Computed values

crystal; symmetry; case; method; result
RuMoN2; P-3m1, trigonal; -; revPBE; bulk modulus 318 GPa
Cu3Sn; Pmmn, orthorhombic; P = 3 GPa; DFT-PBE; "maximum first-shell Sn–neighbour separation r_max 2.779 angstrom; volumetric change -2.594 %"
SnGe3Se4; Pm; +3% biaxial strain in the (001) plane; rev-vdW-DF2; "directionally averaged hole effective mass (harmonic mean) 0.543 m_e; strain energy per atom 10.41 meV per atom; mean in-plane stress (negative in compression) 2.155 GPa"
Sr2ZrHfO6; Amm2, orthorhombic; space group Cm before optimization; HSE06@PBE; calculated E_gap 5.49 eV